Computed values

Ba₂YMn₃O₇ [Pmmm] by PBE+U => largest local spin magnetic moment μ_spin 4.350 Bohr magnetons
HfPtS₂Se₂ [Pm], uniaxial strain ε = -3% along [010] by SevenNet-0+D3(BJ) (machine-learned potential) => frequency of the lowest Γ-point optical mode (negative values denote imaginary frequencies) 42.89 cm⁻¹
tetragonal hafnium oxide by DFT-LDA => calculated E_gap 4.46 eV; vs measured: HfO2 (phase not stated): band gap = 5.8 eV (approximate value)
V2B3 [Cmcm], +3% shear strain between [001] and [010] by GGA-PBE => avg. NN distance rNN 1.936 Å, minimum first-shell coordination distance d_min of V 2.211 Å, distance from vanadium to the furthest atom in its first coordination sphere 2.361 Å
KBeSb [P6₃/mmc] by PET-MAD-S 1.6 (machine-learned potential) => volume 27.8 Å3/atom
Be₄I₅Br₃ [P1], under 0.5 GPa pressure by r²SCAN+D3(BJ) => volume 30.5 Å3/atom
Ti2VSnSe8 [P-3m1], -3.6% biaxial strain in the (0001) plane by LDA (VWN) => net magnetization 0.05 μ_B/atom
24R-silicon carbide [R3m] by GFN1-xTB (tight binding) => calculated E_gap 2.11 eV; vs measured: band gap = 2.73 eV (24R, indirect, exciton energy gap (exciton binding energy not added), low temperature, optical absorption and luminescence)
Hf₂ZrVO₈ [Pmm2] by revTPSS => largest local spin magnetic moment μ_spin 1.048 Bohr magnetons
Ge₂Y₂Te₅ [P3̄m1], -0.75% equibiaxial strain in (0001) by rVV10 => strain energy 0.827 meV per atom, average in-plane stress (σxx + σyy)/2 (tensile > 0) -0.555 GPa
double perovskite LiSr₂ReO₆ [Fm3̄m], ε = +3% along [111], all other strain components zero by r²SCAN => calculated E_gap 2.12 eV
ScInN₂ [Pmn2₁], uniaxial strain ε = +1.6% along [001] by r²SCAN => volume 15.0 Å3/atom
NdRh3C [Pm-3m], +0.75% biaxial strain in the (001) plane by revPBE => strain energy 1.361 meV per atom, average in-plane stress (σxx + σyy)/2 (tensile > 0) 1.889 GPa
SnGe₂Si₃N₈ [C2], -1.6% equibiaxial strain in (001) by PET-OMat-S (machine-learned potential) => volume 11.0 Å3/atom
NaLaZr₂O₆ [Fm3̄m] by GGA-PBE (remark: doubtful) => directionally averaged hole effective mass (harmonic mean) 1.527 m_e
MgCuP [Pnma], [001]–[010] shear strain: +1.8% by mBJ => calculated E_gap 0.52 eV
TiRuTe [F4̄3m], in the TiFeTe lattice by GGA-PBEsol => Poisson's ratio (Hill) 0.382, aggregate compressional wave velocity VP 6.320 km/s, polycrystalline transverse sound velocity 2.763 km/s, elastic-constant Debye temperature TD 366.1 K
WMo₃O₁₂ [Pm], [010]–[100] shear strain: +1.5% by rev-vdW-DF2 => calculated E_gap 1.34 eV
TaNbW₂ [C2/m], C2/m-type order, 67% pairs of dissimilar atoms by PET-MAD-S 1.6 (machine-learned potential) => B0 180 GPa
cinnabar-phase cadmium telluride by B3LYP => calculated lowest direct band-gap energy E_dir 1.036 eV; vs measured: CdTe (cubic, F-43m): band gap = 1.45 eV
Hf3Ti3N4O6 [Cm], +2.4% biaxial strain in the (001) plane by r²SCAN (remark: doubtful) => strain energy 18.07 meV per atom
Si₅Ge₂Sn₃ [R3m] by GGA-PBE (remark: doubtful) => near-Fermi-level density of states (DOS, window half-width ≈ 0.2 eV) 0.135 states/eV per atom
CoPt₃Cu₃ [Imm2] by EAM (force field) => B0 173 GPa
PtLiSi [F4̄3m], +2% equibiaxial strain in (001) by AM05 => frequency of the lowest Γ-point optical mode (negative values denote imaginary frequencies) 253.8 cm⁻¹